First-principles data

Crystal & Space group & Method & Result \\
\hline
Fe3SSe2 & P63/mmc & DFT (PBE) & volume per atom 15.4 A^3/atom \\
Ag$_{3}$As & Pm-3m & DFT-LDA & calculated E$_{g}$ 0.00 eV \\